Computed values

Formula, Symmetry, System, Theory, Remark, Result
cubic ordered Ga0.875Al0.125As, "F-43m, #216", "Mn_Ga center, ordered alloy, Wyckoff position 4a, coordinated by 4 As at an average distance of 2.46 Å, chemical potentials referenced to the elemental phases", r²SCAN with HSE06 band edges, not checked against measurements, formation energy with the Fermi level at midgap 0.49 eV; preferred defect charge q with the electron chemical potential at mid-gap -1 e
low-density a-InGaZnO4 model with ρ = 5.24 g·cm⁻³, -, "12 non-hydroxyl O atoms (those within 4 Å of the defect) at interstitial H (charge +1; as a hydroxyl; nearest metals Zn at 2.4 Å, Zn at 2.4 Å, Zn at 2.7 Å, In at 2.8 Å and Ga at 2.9 Å)", r²SCAN, "not checked against measurements; a learned potential made the glass; includes a lasting rearrangement of the glass; without the cell's charged background, about 0.2 eV higher per unit of positive charge", average defect-induced change in the initial-state O 1s binding energy of the same atoms 0.06 eV
"hydroxylated α-Al2O3(0001), with 15.3 bridging OH per nm²", -, "band of the O-H stretch of hydrogen-bonded OH bonded to three Al (one mode per cell) at the reacting site after the step O-SiMe3* + Al2Me6 → O-Al2Me5* + SiMe4 (earlier: SiMe3(NMe2) binds at O-H and loses NMe2 as HNMe2), 1.4 nm² cell", PBEsol, "not checked against measurements; the product may have lower forms; rough, from few k-points", IR band intensity per simulation cell (sum over both field directions parallel to the surface) 1400 km/mol
Al(CH3CH(CH2)CH3)2I adsorbed on Al/Cu-terminated η2-CuAl(001) (axes b < c < a), -, -, optB88-vdW//rev-vdW-DF2, the same calculation in rev-vdW-DF2 missed its lab check, "surface binding energy of the adsorbate, E_b (negative if bound) -2.09 eV; formation energy w.r.t. Al(s) + CH4(g) + HI(g) + H2(g) 1.79 eV"
a-In–Ga–Zn–O with cation ratio In:Ga:Zn = 1:3:6, -, "Ga atom (bonded to 4 O; 3.64 Å from the defect) at interstitial H (charge +1; as a hydroxyl; nearest metals Zn at 2.3 Å, Zn at 2.4 Å, Zn at 2.5 Å, Zn at 2.6 Å and In at 2.8 Å)", LAK on r²SCAN geometries, such values missed their lab check; a learned potential made the glass; includes a lasting rearrangement of the glass, NQCC C_Q for Ga-71 18.4 MHz
zinc-blende AlP, -, "Rh_Al center, optimal growth conditions for doping, Rh at -1.3 eV and Al at -1.03 eV on a chemical-potential scale where the pure elements are 0", r²SCAN with HSE06 band edges, not checked against measurements, "formation energy (charge +2, Fermi level at VBM) 1.48 eV; formation energy (charge 0, Fermi level at VBM) 2.61 eV; formation energy (charge -1, Fermi level at VBM) 4.27 eV; formation energy (charge -2, Fermi level at VBM) 6.66 eV; formation energy with the Fermi level at midgap 2.61 eV"
cubic ordered In0.25Al0.75P, "P-43m, #215", "Re_In center, alloy with an ordered atomic arrangement", r²SCAN, the spin is unsure, "unpaired-spin count for q = +2 2; unpaired-spin count for q = +1 1; unpaired-spin count for q = 0 0.0; unpaired-spin count for q = -1 1; Re site-projected magnetic moment inside the PAW augmentation sphere, defect charge +2 1.40 Bohr magnetons; Re site-projected magnetic moment inside the PAW augmentation sphere, defect charge +1 0.73 Bohr magnetons"
amorphous indium-zinc oxide (1:5 In:Zn), -, "Zn atom (bonded to 4 O; 3.80 Å from the defect) at an O vacancy holding two H (charge 0; as two H on metals; the missing O was bonded to 4 Zn; nearest metals Zn at 1.7 Å, Zn at 2.0 Å, Zn at 2.1 Å, Zn at 2.6 Å and In at 3.1 Å)", LAK on r²SCAN geometries, such values missed their lab check; a learned potential made the glass, ⁶⁷Zn NQCC (C_Q) 32.9 MHz
GaN, -, "Ge_Ga-Sc_Ga associate, charge +1, atom: Sc with 4 N at 2.05 to 2.10 Å, part of the defect", r²SCAN, -, ground-state q_Bader(Sc) 1.88 e
a-In–Ga–Zn–O with cation ratio In:Ga:Zn = 10:1:1, -, "O atom (bonded to 3 In; 3.02 Å from the defect) at interstitial H (charge +1; as a hydroxyl; nearest metals Zn at 2.5 Å, In at 2.8 Å, In at 2.9 Å, In at 2.9 Å and In at 3.0 Å)", HSE06 on r²SCAN geometries, such values missed their lab check; a learned potential made the glass, nuclear quadrupole coupling constant C_Q of ¹⁷O 3.74 MHz
monoclinic ordered Sc0.125Al0.875N, "Cm, #8", "Pb_Sc center, alloy with an ordered atomic arrangement", DD-RSH-CAM, a charge may not be stable; this method missed its lab check on levels, photoluminescence linewidth at 300 K for recombination of a valence-band hole with the defect in charge state 0 0.66 eV
amorphous In-Ga oxide (In:Ga = 1:1), -, "O atom (of a hydroxyl; neighbours Ga at 2.03 Å (which has 5 O), Ga at 2.10 Å (5 O), In at 2.31 Å (6 O); H at 0.971 Å; 0.97 Å from the defect) at interstitial H (charge +1; as a hydroxyl; nearest metals Ga at 2.5 Å, In at 2.6 Å, Ga at 2.6 Å, Ga at 2.7 Å and In at 2.8 Å)", LAK with a full core hole on r²SCAN geometries, such values missed their lab check; a learned potential made the glass; includes a lasting rearrangement of the glass, defect-induced shift of the same atom's O K-edge onset 1.22 eV; O K-edge NEXAFS centroid shift referenced to the same atom without the defect 0.94 eV
pristine (010) facet of β-phase Ga2O3, -, "etch step HCl(g) → Cl (on 2 Ga) + H (on 1 O) (HCl splitting its H-Cl bond, starting over Ga and O), in-plane cell area of 1.37 nm²", r²SCAN+rVV10, "the surface is metastable, as it has a lower form; charges from the smooth valence density", q_Bader summed over the atoms from the gas (adsorbed product state) 0.13 e
oxidation of the Cd–Te bond in the CdTe cluster model Cd(OH)(H2O)2-TeH by Br2 in aqueous solution, -, "microsolvated by 3 additional H2O, etchant at 1 M, multistep oxidative route, not the lowest identified", ωB97M-V/C-PCM//B3LYP-D4, "this method missed its lab check; rough, as a constrained structure stands in for a saddle; the vibrations don't confirm a saddle; the metal has fewer neighbors than in many solids, so may react far more easily than its film; the metal may hold too few waters; ωB97M-V's barriers on metals are below measured ones", Gibbs free energy barrier at 25 °C (largest rise from the reactants or any preceding minimum) 10.3 kJ/mol
single oxygen vacancy near the interface between (100)-oriented orthorhombic HfO2 and the amorphous SiO2 beneath it, -, "depth 0.3 Å into o-HfO2 measured from interface 2, 2 Hf + 1 Si coordination", HSE06, one site in one model; this method missed its lab check, "isotropic hyperfine coupling constant A_iso of the 29Si nucleus with the most spin density, charge state +1 -577.8 MHz"
cubic Si, "Fd-3m, #227", "brittle cleavage parallel to the (310) crystallographic plane, one atomic layer split between the two cleavage faces", PBEsol on rescaled r²SCAN geometries, "not checked against measurements; may be of another magnetic state; this cut was chosen for its relaxed work, and a flat one may break fewer bonds", "unrelaxed cleavage energy (total for both faces) 4.49 J/m2; critical stress σ_c for rigid cleavage, estimated at the r²SCAN peak-stress opening 30.7 GPa"
CrSi2, P6222, "C40 structure, in tension along [2-1-10], other stresses relaxed", r²SCAN, -, true stress at 15% tensile strain 33.9 GPa; true stress at 17.5% tensile strain 34.7 GPa; true stress at 20% tensile strain 34.2 GPa; true stress at 22.5% tensile strain 31.9 GPa
"1T-TiS2 monolayer, free-standing, with adjacent upper-face and lower-face S vacancies at minimum separation and one Re atom", -, -, RPBE on r²SCAN+rVV10 geometries, not checked against measurements; the empty opening is metastable; a trap on the path costs more to leave; assumes that the spin changes freely, penetration barrier through the sheet from the landing site 0.97 eV
bare m-HfO2(-111) surface, -, "surface Hf atom (bonded to 6 O, and to O of the adsorbate; 0.8 Å below the adsorbate-free surface's top heavy atom) beside intact adsorbed Si(OEt)4, adsorbed at a surface density of 0.76 × 10¹⁴ per cm²", r²SCAN on r²SCAN+rVV10 geometries, -, "ground-state partial charge on Hf from Bader analysis 2.65 e; Bader charge on core-ionised Hf, counting the hole's positive charge 2.80 e"
SiO2 glass of ordinary density modelled by the bond-switching method, -, "reaction Si-O + HBr → Si-Br + H-O of one molecule with one Si-O bond, site selected for a low-lying product state, Si–O distance 1.63 Å, first shell of 4 O for the attacked Si and 2 Si for the leaving O, Si–O–Si = 133°", PBE0-D3(BJ) on r²SCAN+rVV10 geometries, the same calculation in r2SCAN+rVV10 missed its lab check on reaction energies; the glass is a bond-switching model, reaction energy relative to the gas-phase molecule and the pristine glass (negative = exothermic) -0.20 eV
Mo_Al at the Σ3 (112)[1-10] STGB in CsCl-type IrAl, -, "site of lowest segregation energy, one solute atom per 0.88 nm²", r²SCAN, -, minimum Mo-Ir distance from the solute 2.52 Å; minimum Mo-Al distance from the solute 2.87 Å; Bader charge of the Mo solute 1.03 e; Hirshfeld-projected local moment on the Mo impurity atom 0.00 Bohr magnetons; Voronoi atomic volume of segregated Mo 14.4 Å³
layered hexagonal (held flat) AlN with Be on 25% of the cation sites and Si on 25% of the cation sites, -, "stress-free, one quasi-random Al24Be12Si12N48 cell", r²SCAN+rVV10, -, volume per cation site 18.00 Å³; c/a lattice parameter ratio 1.338
one fluorine atom introduced into the amorphous Ta2N structure, -, "single cell, lowest-energy site, Ta neighbors at 2.07, 2.09 and 2.51 Å", r²SCAN, "a most stable site has a host atom moved to another place, and a lower one may have been missed; a learned potential made the glass", q_Bader(F) -0.79 e; approximate partial volume of F 10.4 Å³; maximum host-atom displacement (Ta atom) 3.06 Å
"MFM capacitor at V = 0 (film: Pca21 Hf0.5Zr0.5O2 (111), both electrodes: Ru (0001))", -, "6 cation planes thick, ordered alloy, hcp Ru strained to fit the film, abrupt single-domain model, polarization counted from cubic fluorite, with Ge in place of all the outermost cations at its top interface", PBEsol on r²SCAN+rVV10 geometries, not checked against measurements, interface-averaged electron Schottky barrier in the up-polarized state minus that in the down-polarized state -0.17 eV; energy of the up-polarized state relative to the down-polarized state -0.40 J/m2
O-site C with added H close to the a-HfO2/a-In2O3 interface, -, "6.4 Å deep in a-In2O3, measured from interface 1", HSE06, one site in one model; one charge is only metastable; includes a wider rearrangement of the stack; an unsure charge correction; this method missed its lab check, (+7/+5) charge transition level above the VBM of amorphous In2O3 3.32 eV; (+5/+4) charge transition level above the VBM of amorphous In2O3 6.68 eV
gas-phase ligand exchange between TaH2(CH3)Cl2 and SiH4 to form TaH3Cl2 and SiH3CH3, -, -, CCSD(T)//ωB97X-D3(BJ), "not checked against measurements; its basis overbinds saddles with such heavy atoms, so the barrier is probably too low", 298 K activation enthalpy for the singlet channel measured from the separated-reactant asymptote 79.5 kJ/mol
hydroxylated cubic bixbyite In2O3(111) (3.4 bridging OH/nm²), -, "F atom (in F5W; bonded to W, and to In of the surface; one of 2 alike) of the adsorbed product of the step O-H* + WF6 → O-WF5* + HF, adsorbed at a surface density of 0.56 × 10¹⁴ per cm²", HSE06 ΔSCF on r²SCAN+rVV10 geometries, "its lab check passed, but had no case like this; the product may have lower forms", binding energy E_b of the fluorine 1s level with respect to the vacuum level of the surface without adsorbates (calibrated to one measured line) 690.42 eV
gaseous MnCp(CO)(PF3), -, name: carbonyl(cyclopentadienyl)(trifluorophosphine)manganese, G0W0@ωB97X-D3(BJ)//ωB97X-D3(BJ), not checked against measurements; a ground state's spin is unsure, "ionization energy of occupied level 1, counted from the highest, degenerate levels grouped 7.0 eV; ionization energy of occupied level 2, counted from the highest, degenerate levels grouped 7.5 eV; ionization energy of occupied level 3, counted from the highest, degenerate levels grouped 7.6 eV; ionization energy of occupied level 4, counted from the highest, degenerate levels grouped 8.1 eV; ionization energy of occupied level 5, counted from the highest, degenerate levels grouped 8.4 eV; ionization energy of occupied level 6, counted from the highest, degenerate levels grouped 9.1 eV"
ordered Hf0.5Zr0.5O2, "Pc, #7", "Mg_Hf-Vac_O associate, O site, 2 Hf + 1 Zr neighbours at a mean 2.11 Å, net moment 0 μB at charge 0 and 1 μB at charge -1", DD-r²SCAN, such values missed their lab check, vertical emission energy for radiative capture of an electron by the defect in charge state 0 0.44 eV; vertical absorption energy for exciting an electron from the defect at charge -1 to the conduction band 2.74 eV
MgZnO2 (Pmc21) with Sb on 3.12% of the Mg sites (6.6×10²⁰ cm⁻³), -, "ordered alloy, periodic array of neutral dopants, at the undoped r2SCAN lattice, no spin-orbit coupling", r²SCAN, not checked against measurements, impurity scattering potential for electrons (rms matrix element times cell volume) at q = 0.56 Å⁻¹ and 0.78 eV from the conduction band edge 230 eV Å³
substitutional Zn on the Zr site in amorphous ZrB2, -, averaged over sites, RPBE on r²SCAN geometries, not checked against measurements; a learned potential made the glass, E_f of the substitutional defect relative to bulk Zn and bulk Zr 2.52 eV
Nb2O5 in non-crystalline form, -, "reaction Nb-O + CH3OH → Nb-OCH3 + H-O of one molecule with one Nb-O bond, initial state with the molecule next to one typical site: 2.15 Å bond, target Nb with 6 O neighbors, leaving O with 3 Nb neighbors, angles to the bond 118° and 131°", r²SCAN+rVV10, a learned potential made the glass; other bonds change too, net charge on the attacked Nb by Bader partitioning 2.87 e; Bader charge q(O) of the leaving atom -1.21 e; Bader charge of the oxygen from the molecule -1.20 e; q_Bader(transferred H) 0.66 e